Computed values

rock salt Al0.75Sc0.25N with Mg on 2.08% of the cation sites and O on 2.08% of the anion sites, stress-free, one quasi-random Al35Sc12MgN47O cell by r2SCAN+rVV10 → mean Bader charge of Al 2.53 e, mean Bader charge of Sc 1.90 e, mean Bader charge of Mg 1.72 e, mean Bader charge of N -2.37 e, mean Bader charge of O -1.60 e